We ran ωB97X-D3(BJ) on gaseous LaH(NEtMe)2⁺ (doublet, cation of: bis(ethylmethylamido)hydridolanthanum) and found that its center-to-ligand La-H separation is 2.101 angstrom, its smallest lanthanum–nitrogen internuclear separation (central atom to ligand) is 2.195 angstrom, its longest centre–ligand distance r_max(La–N) is 2.547 angstrom, its smallest angle between La–H and La–N bonds at the same La atom is 85 deg, its largest H–La–N bond angle is 114 deg and its N-La-N bond angle is 92 deg.